DFT results

Within HSE, Ni3PtSb4Sc4 (P-43m, no. 215) (remark: doubtful: it includes the strain energy of another functional's geometry) is found to have a ScPtSb–ScNiSb mixing energy (F-43m endmembers as reference) of 13.02 meV atom⁻¹. Within HSE, NiPtSb2Sc2 (P-4m2, no. 115) (remark: doubtful: it includes the strain energy of another functional's geometry) is found to have a ScPtSb–ScNiSb mixing energy (F-43m endmembers as reference) of 15.90 meV atom⁻¹. Within HSE, NiPt3Sb4Sc4 (P-43m, no. 215) (remark: doubtful: it includes the strain energy of another functional's geometry) is found to have a ScPtSb–ScNiSb mixing energy (F-43m endmembers as reference) of 11.16 meV atom⁻¹.